Task: estimate the r²SCAN+D3(BJ) result for MgBi2O6 in C2/m (remark: doubtful).
Answer: directional harmonic mean hole mass ⟨1/m_h*⟩⁻¹ 0.766 m0

Q: What does r2SCAN give for Be₃CdS₂Te₂ in Pm?
A: The directional harmonic mean hole mass ⟨1/m_h*⟩⁻¹ is 0.333 m0.

Q: What does r2SCAN give for Cu₂Lu₂S₂TeSe in Cm?
A: The directional harmonic mean hole mass ⟨1/m_h*⟩⁻¹ is 0.335 m0.

Q: What does r2SCAN give for LuGeNO2 in Imma?
A: The directional harmonic mean hole mass ⟨1/m_h*⟩⁻¹ is 0.727 m0.

Q: What does r2SCAN give for AuLiF₄ in I4/mcm?
A: The directional harmonic mean hole mass ⟨1/m_h*⟩⁻¹ is 1.972 m0.

Task: estimate the PBEsol result for Ag₃C₃N₃TeS₂ in Cm (remark: doubtful: it relaxed to a cell whose proportions differ from the given one's by over 8%).
Answer: directional harmonic mean hole mass ⟨1/m_h*⟩⁻¹ 0.576 m0, Hill shear modulus 7.20 GPa, E_Hill 19.98 GPa, Γ-point frequency of the computational cell's topmost phonon branch 2160 cm^-1, excess enthalpy over a mechanical mixture of R3m AgCNS and R3m AgCNTe 3.467 meV/atom and ν_VRH 0.387

Task: estimate the r²SCAN+rVV10 result for Bi₃Rb₃Te₂SSe₃ in Cm (remark: doubtful).
Answer: directional harmonic mean hole mass ⟨1/m_h*⟩⁻¹ 0.735 m0

Q: What does TASK give for Li₃NaSe₂ in P4̄m2?
A: The directional harmonic mean hole mass ⟨1/m_h*⟩⁻¹ is 0.894 m0.

Task: estimate the AM05 result for Mg4ZnO5 in R-3m.
Answer: directional harmonic mean hole mass ⟨1/m_h*⟩⁻¹ 1.180 m0

Task: estimate the r²SCAN+D3(BJ) result for Zn₂HgBeS₄ in I4̄2m.
Answer: directional harmonic mean hole mass ⟨1/m_h*⟩⁻¹ 0.536 m0

Q: What does LDA give for Rb₄H₂O₂BrCl in Pm (remark: doubtful)?
A: The directional harmonic mean hole mass ⟨1/m_h*⟩⁻¹ is 2.605 m0.

Task: estimate the HLE17 result for Sr₄PBiO in I4mm (remark: doubtful).
Answer: directional harmonic mean hole mass ⟨1/m_h*⟩⁻¹ 0.406 m0